tetragonal Co4 Mo2 Nb1 Ta1 (space group P-4m2, No. 115), +1.5% isotropic strain within the (001) plane by OFR2 → mean density of states in a window of roughly ±0.2 eV centred on EF 1.343 states/eV per atom
rhombohedral Ga1 Pd1 Pt2 Sc4 (space group R-3m, No. 166) by PBEsol → mean density of states in a window of roughly ±0.2 eV centred on EF 0.612 states/eV per atom
orthorhombic Hf1 La2 Pt4 Sc2 Zr1 (space group C222, No. 21) by MGGAC → mean density of states in a window of roughly ±0.2 eV centred on EF 0.806 states/eV per atom
cubic Fe5 Hf1 (space group F-43m, No. 216), +1% isotropic strain within the (001) plane by PBEsol → mean density of states in a window of roughly ±0.2 eV centred on EF 0.859 states/eV per atom, spin polarization near the Fermi level -21.85 %, maximum local spin moment 2.788 Bohr magnetons, magneto-crystalline anisotropy energy per atom (positive values indicate an easy axis) -0.013 meV atom⁻¹, K_MCA (> 0 for an easy axis) -0.168 MJ/m³, local orbital moment on the most magnetic species 0.052 Bohr magnetons
cubic Po1 Se3 (space group Im-3m, No. 229) by PBEsol+SOC → mean density of states in a window of roughly ±0.2 eV centred on EF 0.538 states/eV per atom, average Fermi velocity 11.01 10⁵ m/s
Ti2Sn (space group P63/mmc), +3% uniaxial strain along [11-20] by LDA → mean density of states in a window of roughly ±0.2 eV centred on EF 0.723 states/eV per atom
Ge3Si6C (space group R3m) by LAK → mean density of states in a window of roughly ±0.2 eV centred on EF 0.030 states/eV per atom
trigonal Cu2 Se1 (space group P-3m1, No. 164) by r2SCAN+rVV10 → mean density of states in a window of roughly ±0.2 eV centred on EF 0.416 states/eV per atom
β-WB (space group Cmcm) by r2SCAN → mean density of states in a window of roughly ±0.2 eV centred on EF 0.374 states/eV per atom, average Fermi velocity 6.866 10⁵ m/s
tetragonal Au4 Ti1 (space group I4/m, No. 87), under uniaxial strain of +0.5% in the [100] direction by HSE06 → mean density of states in a window of roughly ±0.2 eV centred on EF 0.327 states/eV per atom, strain energy per atom 0.071 meV atom⁻¹, σ (uniaxial, tension positive) 0.400 GPa
Nb5W4Co (space group P4/mmm) by WC (remark: not the ground state; doubtful) → mean density of states in a window of roughly ±0.2 eV centred on EF 0.794 states/eV per atom
Pd7Al3 (space group C2/m), -0.8% biaxial strain in the (010) plane by r2SCAN → mean density of states in a window of roughly ±0.2 eV centred on EF 0.288 states/eV per atom, strain energy per atom 1.279 meV atom⁻¹, mean in-plane stress (negative in compression) -1.695 GPa